vdW-DF3-opt2 gives cubic Cu₁₂AlGe₃ in Im3̄m, cubic (remark: doubtful: it includes the strain energy of another functional's geometry) a formation enthalpy of -0.02 eV atom⁻¹.
DFT (PBEsol) predicts that monoclinic Mg₂AlNb₆C₃ in Cm, monoclinic (remark: doubtful: it relaxed to a cell whose proportions differ from the given one's by over 8%) has a formation enthalpy of -0.41 eV atom⁻¹.